HSEsol gives a (100)-oriented film of MgSiO3 (magnesium metasilicate) (about 12 Å thick (on the ordered crystal's own axes), with Se for the outermost O) an electron affinity χ of 2.84 eV.
PBE+D3(BJ) predicts that rhombohedral NiClI in No. 160 has an average volume per atom of 23.8 Å³ per atom.
GGA-PBE gives Ag_{Zn} (site 2 of 2) in rhombohedral ordered Mg0.4Zn0.6O in No. 166 (1 in 12) an a-axis length of 3.053 Å, a lattice parameter c of 37.53 Å, an average of the 6 shortest interatomic distances from the doping site of 2.293 Å and an atomic volume change ΔΩ/Ω_0 of 1.427 %.
LDA predicts that the (10-10) surface of NbC in P63/mmc (9.6 Å film) has a computed energy band gap of 0.00 eV. In experiments on bulk NbC (NaCl type, Fm-3m), the band gap is 0 eV (a metal, no gap).
GGA-PBEsol predicts that orthorhombic In2Al3PAs4 in No. 44 has a bulk elastic modulus of 68 GPa.
GGA-PBE predicts that CoNiC2O6 in R-3 has an a-axis length of 4.662 Å and a lattice parameter c of 14.95 Å.
revPBE predicts that the rutile vanadium dioxide(001) surface in No. 136 (5.6 Å film) (remark: doubtful: it includes the strain energy of another functional's geometry) has a surface energy σ of 0.84 J/m^2.
GGA-PBEsol gives HfTiS2Se2 in P2/m (remark: doubtful) a density of electronic states g(E) within roughly 0.2 eV on either side of the Fermi level of 0.148 states/eV per atom.
GGA-PBEsol gives tetragonal MgY2Ge2 in No. 127 a density of electronic states g(E) within roughly 0.4 eV on either side of the Fermi level of 0.326 states/eV per atom.
SCAN predicts that monoclinic In4N3BrCl2 in No. 8 (remark: doubtful: it includes the strain energy of another functional's geometry) has an E_mix (ref. In4N3Cl3 and In4N3Br3, both Cm) of -1.477 meV/atom.
AM05 predicts that the monoclinic Ta2WMo2(100) surface in No. 12 (13.0 Å film) has a computed energy band gap of 0.00 eV.
GGA-PBEsol predicts that tetragonal LaSnPb2 in No. 123 (remark: doubtful: it includes the strain energy of another functional's geometry) has an E_mix (ref. LaPb3 and LaSn3, both Pm-3m) of 7.336 meV/atom.
GGA-PBEsol gives a (10-10)-oriented film of AgTiGe (about 12 Å thick (on the ordered crystal's own axes), with Pd for the outermost Ag) a work function φ of 3.83 eV.
PW91 gives the orthorhombic Zn3SO2(110) surface in No. 36 (10.4 Å film) an electron affinity χ of 4.80 eV.
GGA-PBEsol predicts that spinel cadmium orthosilicate has a mass density of 6.372 g/cc, an average distance from each atom to its closest neighbor of 1.852 Å, an a-axis length of 8.709 Å and an average distance from Si to its 4 nearest neighbors of 1.670 Å.
GGA-PBEsol predicts that the (001) facet of orthorhombic FeB (iron monoboride) in No. 62 (4.0 Å film) has a work function φ of 4.88 eV. In experiments on FeB (Pnma), the work function is 3.6 eV.
GGA-PBEsol predicts that V_{Sc}^{0} in tetragonal ScY2AlN4 in No. 111 (32-atom cell) has a computed maximum gap around the Fermi energy of 1.025 eV and a computed energy gap between occupied and unoccupied states of 0.000 eV.
GGA-PBE predicts that the rhombohedral InGaSe3(11-20) surface in No. 161 (10.2 Å film) has an electron affinity χ of 5.28 eV.
LDA predicts that trigonal NaTiWO4 in No. 156 has a density of electronic states g(E) within roughly 0.2 eV on either side of the Fermi level of 0.464 states/eV per atom, a spin polarization near the Fermi level of 26.88 % and a largest atomic spin magnetic moment of 0.553 Bohr magnetons.
GGA-PBEsol predicts that the alpha-tantalum(001) surface (11.5 Å film) has a surface energy σ of 2.83 J/m^2. In the lab, Ta (bcc, Im-3m) shows a mean surface energy of 2.9 J/m² (value for 0 K).
rSCAN gives a nanosheet of Al3In2GaTe3Se3 (remark: doubtful) an electron affinity χ of 3.52 eV.
LDA gives the orthorhombic manganese phosphide(001) surface in No. 62 (11.7 Å film) a density of electronic states g(E) within roughly 0.2 eV on either side of the Fermi level of 0.590 states/eV per atom, a spin polarization near the Fermi level of -36.81 % and a largest atomic spin magnetic moment of 2.592 Bohr magnetons.
r²SCAN gives monoclinic InGaAl2Sb4 in No. 6 (remark: doubtful: it includes the strain energy of another functional's geometry) a ΔH_f of -0.24 eV per atom.
GGA-PBEsol predicts that BaCa3Zr4O12 in P-42m has a computed energy band gap of 3.75 eV.